{"formula": "freestanding (101)-oriented Hf0.5Zr0.5O2 thin film 8 cation layers thick, cut from the ferroelectric orthorhombic Pca2_1 phase", "case": "c as the polar axis, Hf layers alternating with Zr layers, each surface carrying 3 adsorbed H2O per 37 Å²", "xc": "one-shot HSE06 on r2SCAN+rVV10 orbitals and geometries", "remark": "not checked against measurements; it may have no barrier to the lower form; sensitive to the arrangement of H; only metastable; the k-mesh can miss a band edge", "depth of the bulk conduction band minimum below the vacuum level of the positive polar face [eV]": 0.01}